RhPdSe3 in R-3, substitutional Nb impurity at the Rh site, 1 in 6 / r2SCAN-L (remark: doubtful: it includes the strain energy of another functional's geometry) / ΔE_sub: -0.82 eV
ZrTe5 in Cmcm, substitutional Pd impurity at the Zr site, 1 in 6 / vdW-DF3-opt2 (remark: doubtful: it includes the strain energy of another functional's geometry) / ΔE_sub: 3.60 eV
V2Sr2O7 in C2/m, substitutional Nb impurity at the vanadium site, 1 in 6 / hybrid DFT (HSE06) (remark: doubtful: two programs disagree under PBEsol) / ΔE_sub: -0.47 eV
BiAs3Se6 in P21/m, substitutional Sb impurity at the Se site (site 2 of 6), 1 in 24 / OFR2 (remark: doubtful: it includes the strain energy of another functional's geometry) / ΔE_sub: 1.21 eV
In3As2Sb in P63mc, substitutional Si impurity at the As site (site 1 of 2), 1 in 12 / DFT (r2SCAN) / ΔE_sub: 1.47 eV
Al3Ga3P5As in P2, substitutional Sn impurity at the Al site (next to 1 As and 3 P), 1 in 6 / PET-OMAD-S+D3(BJ) (machine-learned potential) / ΔE_sub: 1.00 eV
InSb-IV in Cmcm, substitutional Ni impurity at the In site (site 1 of 2), 1 in 12 / DFT (r2SCAN) (remark: doubtful: it includes the strain energy of another functional's geometry) / ΔE_sub: 0.94 eV
ordered Ge2.5Si4.5C in Pmm2, substitutional Ga impurity at the Ge site (next to 1 C), 1 in 20 / r2SCAN+SOC (remark: doubtful: it includes the strain energy of another functional's geometry) / ΔE_sub: 0.20 eV
Hg5O4Cl2 in Ibam, substitutional S impurity at the O site, 1 in 16 / DFT (r2SCAN) / ΔE_sub: 0.42 eV
Al6Co5Ru in C2/m, substitutional Ir impurity at the Co site (site 1 of 3), 1 in 15 / PET-OMat-S (machine-learned potential) / ΔE_sub: -0.67 eV
Zn3Cu4 in I4/mmm, substitutional Mg impurity at the Zn site (next to 6 Cu and 8 Zn), 1 in 15 / DFT (r2SCAN) / ΔE_sub: 0.04 eV
ordered In0.75Ga0.25As in Pm, substitutional Sn impurity at the As site (site 4 of 4), 1 in 16 / DFT (LDA) (remark: doubtful: it includes the strain energy of another functional's geometry) / ΔE_sub: 1.27 eV
WNbTa2S8 in Pmm2, substitutional Br impurity at the S site (site 4 of 4), 1 in 32 / DFT (LDA) (remark: doubtful: it includes the strain energy of another functional's geometry) / ΔE_sub: -0.31 eV
Si4C in C2, substitutional P impurity at the Si site (site 4 of 5), 1 in 32 / DFT (PBEsol) / ΔE_sub: 0.86 eV
Nb3HfCN2 in C2, substitutional B impurity at the C site, 1 in 5 / DFT (PBEsol) / ΔE_sub: 0.59 eV
stannite ZnCu2GeS4, substitutional Sn impurity at the Cu site, 1 in 10 / PET-OMat-S+D3(BJ) (machine-learned potential) / ΔE_sub: 1.86 eV
wolframite-type InVO4 in P2/c, Sc substituting for V, 1 in 4 / r2SCAN+D3(BJ) / ΔE_sub: 1.67 eV
Nb6Mg3O11 in P-3m1, substitutional Rh impurity at the Mg site (4-fold site), 1 in 6 / DFT (r2SCAN) / ΔE_sub: 6.17 eV
Pd5Mg2P2 in P4/mmm, substitutional Ag impurity at the Pd site (14-fold site), 1 in 20 / DFT (PBEsol) / ΔE_sub: 0.66 eV
stannite Cu2CdSnSe4 in I-42m, Ru substituting for Cu, 1 in 8 / DFT (r2SCAN) (remark: doubtful) / ΔE_sub: 2.25 eV
A15 Mo3Sn in Pm-3n, Sc substituting for Mo, 1 in 24 / DFT (r2SCAN) / ΔE_sub: -0.83 eV
Nb2MoSe2Te4 in P3m1, S substituting for Te (site 3 of 4), 1 in 16 / optB88-vdW (remark: doubtful: it includes the strain energy of another functional's geometry) / ΔE_sub: -1.66 eV
In6GaAs7 in P1, Ge substituting for As (site 3 of 4), 1 in 14 / N12 / ΔE_sub: 1.31 eV
LaPd4Ga in Cmmm, Zn substituting for Ga, 1 in 6 / optB88-vdW (remark: doubtful: it includes the strain energy of another functional's geometry) / ΔE_sub: 0.35 eV